Computed values

Within DFT-r2SCAN, the (101) surface of HgCd4O5 [C2/m] (ending in HgCd4O5 over HgCd4O5) is found to have an outward shift δz of outer O atoms with respect to mid-slab of 0.00 angstrom, an outward shift δz of outer Cd atoms with respect to mid-slab of -0.04 angstrom and an outward shift δz of outer Hg atoms with respect to mid-slab of 0.09 angstrom.
The (201) face of monoclinic Hf2Ti2C3 [C2/m] (Ti-terminated, with C beneath) was studied in DFT-r2SCAN, where its outward shift δz of outer Ti atoms with respect to mid-slab equals -0.11 angstrom.
Within DFT-r2SCAN, the (010) face of orthorhombic ZrFe4Si2 [Pnnm] (terminated by a half layer of Zr, with Fe beneath) is found to have an outward shift δz of outer Zr atoms with respect to mid-slab of -0.32 angstrom.
The (101) surface of ScHfSb [P4/nmm] (ending in Sb over Hf) was studied in DFT-r2SCAN, where its outward shift δz of outer Sb atoms with respect to mid-slab equals -0.01 angstrom.
The (111) face of orthorhombic Sr2GeO4 [Fddd] (Sr-terminated, with O beneath) was studied in DFT-r2SCAN, where its outward shift δz of outer Sr atoms with respect to mid-slab equals -0.12 angstrom.
The (110) face of monoclinic TiGe2O6 [C2/c] (O-terminated, with O and Ti beneath) was studied in DFT-r2SCAN, where its outward shift δz of outer O atoms with respect to mid-slab equals 0.11 angstrom.
The (001) surface of YMnSi [P4/nmm] (ending in Y over Si) was studied in DFT-r2SCAN, where its outward shift δz of outer Y atoms with respect to mid-slab equals -0.16 angstrom.
Within DFT-r2SCAN, the (103) face of tetragonal Bi2O2S [I4/mmm] (O-terminated, with Bi beneath) is found to have an outward shift δz of outer O atoms with respect to mid-slab of 0.09 angstrom.
Within DFT-r2SCAN, the (01-11) face of trigonal Sc2AlF9 [P-3m1] (terminated by a half layer of F, with F and Sc2AlF6 beneath) is found to have an outward shift δz of outer F atoms with respect to mid-slab of 0.02 angstrom.
Within DFT-r2SCAN, the (20-1) face of monoclinic FeGe2 [C2/m] (Ge-terminated, with Ge and Fe beneath) is found to have an outward shift δz of outer Ge atoms with respect to mid-slab of -0.10 angstrom.
The (010) face of orthorhombic HfZrCuSi4 [Cmcm] (Si-terminated, with Hf beneath) was studied in DFT-r2SCAN, where its outward shift δz of outer Si atoms with respect to mid-slab equals -0.25 angstrom.
The (101) face of tetragonal Mn2As [P4/nmm] (Mn-terminated, with Mn and As beneath) was studied in DFT-r2SCAN, where its outward shift δz of outer Mn atoms with respect to mid-slab equals -0.59 angstrom.
The (100) face of cubic NbV2O7 [Pa-3] (O-terminated, with V beneath) was studied in DFT-r2SCAN, where its outward shift δz of outer O atoms with respect to mid-slab equals -0.19 angstrom.
Within DFT-r2SCAN, the (100) face of cubic Fe3Ir [Fm-3m] (terminated by a half layer of Fe, with FeIr beneath) is found to have an outward shift δz of outer Fe atoms with respect to mid-slab of -0.11 angstrom.
The (10-10) surface of Y3CuSnS7 [P63] (ending in S over S and Y) was studied in DFT-r2SCAN, where its outward shift δz of outer S atoms with respect to mid-slab equals -0.20 angstrom.
Within DFT-r2SCAN, the (100) surface of Pd3B [Pnma] (ending in Pd over B) is found to have an outward shift δz of outer Pd atoms with respect to mid-slab of -0.24 angstrom.